First-principles data

Task: estimate the HSE06 hybrid DFT result for Ag substituting for Zn complexed with Si substituting for Zn in zinc monoxide (ZnO) (charge +2, spin 1/2, about C1 symmetry, nucleus: Zn with 4 O at 1.96 to 1.98 Å, 3.1 Å from the atom with the most spin) (remark: the isotropic part lacks core polarization).
Answer: ⁶⁷Zn principal hyperfine coupling constant (smallest in magnitude) -5.33 MHz, zinc-67 hyperfine interaction along the principal axis of intermediate coupling strength -6.09 MHz and zinc-67 hyperfine interaction along the principal axis of strongest coupling -9.36 MHz